DFT results

monoclinic hafnium oxide [#14], vacancy-vacancy pair (VO–VO), charge -1, spin 1/2, on the O site with 4 Hf at a mean 2.20 Å and the O site with 4 Hf at a mean 2.20 Å, about Ci symmetry, nucleus: Hf with 7 O at 2.02 to 2.25 Å, 3.91 Å from the atom with the most spin, mean of 2 alike by hybrid DFT (HSE06) => net unpaired spin inside the atomic Voronoi polyhedron 0.001 electrons, d contribution to the site's PAW-sphere spin magnetisation 0.001 electrons
amorphous Al2O3 with 7.2×10¹⁴ OH/cm², reaction benzotriazole → C6H4N3* + H* (by N-H scission), 1.11 nm² surface unit cell by optB88-vdW//r2SCAN+rVV10 (remark: r2SCAN+rVV10 missed its lab check on barriers; a higher saddle may lie on the way; includes a surface proton's move; one patch of a glass that a learned potential made; other bonds change too; the slab has a lower form) => activation barrier from the adsorbed state 0.59 eV
gaseous InF2I⁻, doublet, anion of: difluoroiodoindium by ωB97X-D3(BJ) => E_ZPE 0.093 eV
gaseous InClBr, name: bromochloroindium by ωB97M-V//ωB97X-D3(BJ) => ΔE_relax (cation, neutral geometry → cation geometry) -1.00 eV, E(anion, optimized) − E(anion, neutral geometry) -0.59 eV
a-In–Ga–Zn–O with cation ratio In:Ga:Zn = 1:1:4, O atom (neighbours Zn at 1.99 Å (which has 3 O), Zn at 2.00 Å (4 O), Zn at 2.03 Å (4 O), In at 2.10 Å (5 O); 3.02 Å from the defect) at interstitial H (charge -1; as H on metal; nearest metals Zn at 1.7 Å, Zn at 1.7 Å, In at 2.8 Å, Ga at 3.0 Å and Zn at 3.4 Å) by HSE06 on r2SCAN geometries (remark: such values missed their lab check; a learned potential made the glass; usually not the lowest form at this charge) => electric quadrupole coupling constant C_Q of the O-17 nucleus 2.76 MHz, EFG asymmetry parameter η 0.55
aqueous species Ge(C2O4)(OH)3(H2O)⁻, distorted octahedral, singlet, ligand bound by 2 carboxyl O; ligand, in any protonation state: oxalate by B3LYP-D4/C-PCM with no outer waters => oxygen–hydrogen bond length for the most positive hydrogen 0.972 Å, zero-point energy 240.4 kJ mol⁻¹, coordination number of Ge 6
PdAl [P213], (210) surface, outer planes as cut: Pd/Al/Al/Pd at depths of 0.0/0.1/0.2/0.3 Å by optB88-vdW//rev-vdW-DF2 (remark: not checked against measurements) => work function 4.56 eV
a shorted capacitor of wurtzite Al0.67Sc0.33N (0001) between Ti-ended TiN(111) electrodes, 8 cation planes thick, ordered alloy with zigzag chains of the rarer cation, rock-salt TiN strained to fit the film, abrupt single-domain model, with 2/3 N added for each outermost cation at its top interface, polarized toward the top interface by PBEsol on r2SCAN+rVV10 geometries (remark: not checked against measurements; the electrode is strained by up to 5.6%) => normal component of the electric field within the film (negative if directed against the polarisation) 5.8 MV/cm
reaction Rh(acac)3(g) + 24 N2O(g) → Rh(s) + 15 CO2(g) + 21/2 H2(g) + 24 N2(g), acac: acetylacetonate by optB88-vdW//rev-vdW-DF2 (remark: this method missed its lab check, putting depositions too far uphill) => reaction energy from total electronic energies -53.99 eV, free energy of reaction, ΔG_r, at 200 °C and a partial pressure of 1 bar for each gas -73.31 eV, free energy of reaction, ΔG_r, at 300 °C and a partial pressure of 1 bar for each gas -76.67 eV, free energy of reaction, ΔG_r, at 400 °C and a partial pressure of 1 bar for each gas -80.10 eV
a Ga dangling bond (backed by three N) near the interface of SiO2 on the polar faces of Al0.25Ga0.75N, 0.6 Å into the Al0.25Ga0.75N from interface 1, the metal face, (0001), of Al0.25Ga0.75N against SiO2, total charge 0, reaction: Ga• + H2 → Ga-H + H by RPBE + transition-state theory with a kT/h prefactor (remark: one path at one site in one model; the H2 is bound to the site; the released atom ends up bonded, not free; not checked against measurements) => order of magnitude, log10(k/s⁻¹), of the forward rate with zero-point vibrational energy correction at 125 °C 2.0, order of magnitude, log10(k/s⁻¹), of the forward rate with zero-point vibrational energy correction at 400 °C 6.7, log10(k_rev/s⁻¹) with zero-point energy correction at 125 °C 5.6, log10(k_rev/s⁻¹) with zero-point energy correction at 400 °C 8.8
BH2OH adsorbed on Mo(321) by detailed balance with unit sticking on rev-vdW-DF2 (remark: this method missed its lab check on binding energies) => log10(k_d/s⁻¹) for desorption at 200 °C -4.9, log10(k_d/s⁻¹) for desorption at 300 °C -1.0, log10(k_d/s⁻¹) for desorption at 400 °C 1.7
an isolated pair of neutral Rb and Ir atoms, lowest electronic state found, spin-unrestricted by scalar-relativistic r2SCAN => expectation value of the S² operator with the atoms 0.8 Å apart 0.00, expectation value of the S² operator with the atoms 0.9 Å apart 0.00, expectation value of the S² operator with the atoms 1 Å apart 0.00, expectation value of the S² operator with the atoms 1.1 Å apart 0.00, expectation value of the S² operator with the atoms 1.2 Å apart 0.00, expectation value of the S² operator with the atoms 1.3 Å apart 0.00